We ran r2SCAN meta-GGA on yttrium replacing hafnium (Y_Hf) in tetragonal ScHf2Pt9 (P4/mmm, #123) (substitution level 1/8) and found that its substitutional energy is 0.35 eV. We ran HSE06 hybrid DFT on Sn substituting for In (site 5 of 5) in In5GaAs3Sb3 (Pmm2) (1 in 10) (remark: doubtful: it includes the strain energy of another functional's geometry) and found that its substitutional energy is 0.99 eV. When Lu substituting for Yb in YbIr2 (Fd-3m) (1 in 8) is calculated with r²SCAN+rVV10 (remark: doubtful: it includes the strain energy of another functional's geometry), the substitutional energy is -0.60 eV. We ran r²SCAN+rVV10 on lanthanum replacing barium (La_Ba) in MgZn2-type BaMg2 (substitution level 1/12) (remark: doubtful: it includes the strain energy of another functional's geometry) and found that its substitutional energy is 0.12 eV. We ran r2SCAN meta-GGA on silicon replacing phosphorus (Si_P) in orthorhombic InGaPSb (I2_12_12_1, #24) (substitution level 1/8) and found that its substitutional energy is 1.40 eV. We ran DFT (PBEsol) on arsenic replacing niobium (As_Nb) in cubic niobium monoxide (Pm-3m, #221) (substitution level 1/12) and found that its substitutional energy is 2.72 eV. When tin replacing titanium (Sn_Ti) in tetragonal Ti2In5 (P4/mbm, #127) (substitution level 1/8) is calculated with GAM (remark: doubtful: it includes the strain energy of another functional's geometry), the substitutional energy is 1.24 eV. We ran HSE06 hybrid DFT on aluminum replacing lead (Al_Pb) (site 1 of 2) in monoclinic PbCdSe2 (C2/m, #12) (substitution level 1/12) (remark: doubtful: it includes the strain energy of another functional's geometry) and found that its substitutional energy is 0.35 eV.